{"formula": "C15 TaCo2", "sg": "Fd-3m", "xc": "r²SCAN", "shear modulus G [GPa]": 101, "elastic modulus (E) [GPa]": 264, "Poisson's ratio": 0.31, "crystallographic density D_x [g/cm3]": 12.9, "bulk modulus −V(∂P/∂V) [GPa]": 229, "universal anisotropy index A^U": 0.24, "observed": "TaCo2 (α, MgZn2 type, P63/mmc): density = 12.73 g/cm³ (X-ray density, X-ray diffraction)"}
{"formula": "orthorhombic AuPtBa3", "sg": "Cmmm", "xc": "r²SCAN", "Ba 5d partial density of states at the Fermi level per eV per Ba atom": 0.87, "Pt 5d partial density of states at the Fermi level per eV per Pt atom": 0.065, "Au 5d partial density of states at the Fermi level per eV per Au atom": 0.033}
{"formula": "PdAuSn4", "sg": "P21/c", "xc": "r²SCAN", "interband contribution to ε_2 at 0.5 eV": 106, "interband contribution to ε_2 at 0.75 eV": 63, "interband contribution to ε_2 at 1 eV": 48, "interband contribution to ε_2 at 1.25 eV": 40, "interband contribution to ε_2 at 1.5 eV": 37, "interband contribution to ε_2 at 2 eV": 31}
{"formula": "tetragonal SnPd9Ti2", "sg": "P4/mmm", "xc": "r²SCAN", "ω_p [eV]": 2.09, "v_F,rms [×10⁵ m/s]": 4.49, "product of electrical resistivity ρ and carrier mean free path λ [×10⁻¹⁶ Ω m²]": 52.6, "smallest principal plasma frequency [eV]": 1.56, "ω_p,max [eV]": 2.31, "figure of merit ρλ along the optimal transport axis [×10⁻¹⁶ Ω m²]": 43.3}